Simulation summary

A Hf atom (in C7H11HfN; bonded to N and 5 C, and to 3 O of the surface) of the adsorbed product of the step O-H* + O-Hf(C5H5)(NMe2)2* → (O)2Hf(C5H5)(NMe2)* + HNMe2 (earlier: HfCp(NMe2)3 binds at O-H and loses NMe2 as HNMe2) on amorphous HfO2 with 6.7 OH per nm² (coverage 0.84 per nm²) was studied in HSE06 ΔSCF on r²SCAN+rVV10 geometries (remark: its lab check passed, but had no case like this; one small patch, and a learned potential made the glass; its calibration, in a metal, may not carry over; the product may have lower forms; less sure for a transition metal in a compound), where its core-level Hf 4f7/2 binding energy (from the vacuum level of the adsorbate-free surface, calibrated to one measured line) equals 20.52 eV.